trigonal silicon(IV) oxide in P3$_{1}$21, No. 152, α-quartz structure, (01$\bar{1}$1)[$\bar{1}$2$\bar{1}$$\bar{3}$] shear, all other stress components relaxed
functional: r²SCAN
remark: the indices depend on the axes' setting, which may be turned 180° about c from the usual one
bond distance r_Si–O (bond with the largest elongation, shear strain 38.5%): 1.651 angstrom
bond distance r_Si–O (bond with the largest elongation, shear strain 42%): 1.657 angstrom
bond distance r_Si–O (bond with the largest elongation, shear strain 43%): 1.657 angstrom
bond distance r_Si–O (bond with the largest elongation, shear strain 43.8%): 1.659 angstrom
bond distance r_Si–O (bond with the largest elongation, shear strain 44.6%): 1.659 angstrom
bond distance r_Si–O (bond with the largest elongation, shear strain 45.5%): 1.643 angstrom